Calculated properties

SrCuP in P63/mmc / PBE / density of states within about 0.4 eV of the Fermi level 0.137 states/eV per atom
AuPt3 in Pm-3m, #221 / PBEsol / volume 15 Å³ per atom
Ag in R-3m / PBEsol / density of states within about 0.2 eV of the Fermi level 0.275 states/eV per atom / mean Fermi velocity 12.93 10⁵ m/s
Cd3Br2Cl4 in P-1, #2 / PBE+D3(BJ) / theoretical band gap 3.0 eV